reaction SiF* + H* → HF* + Si* on Si-terminated ZrSi2(021) (axes c < a < b) by rev-vdW-DF2 -> F–Si distance in the transition state, breaking bond 2.00 Å, F-H bond length in the transition state (forming bond) 1.15 Å, ν_imag of the transition state (magnitude, slab frozen) 822 cm^-1, total net Bader charge of the adsorbed species in the TS geometry -0.30 e, zero-point energy contribution to the forward activation barrier -0.09 eV
dissociation of adsorbed SiHF into adsorbed SiH and F on the Si/Ti-terminated Ti₅Si₃(0001) surface by rev-vdW-DF2 (remark: the program warned about an electronic state; the barrier may be too low, as DFT didn't follow the whole path) -> F–Si distance in the transition state, breaking bond 2.31 Å, ν_imag of the transition state (magnitude, slab frozen) 151 cm^-1, total net Bader charge of the adsorbed species in the TS geometry -1.11 e, zero-point energy contribution to the forward activation barrier -0.03 eV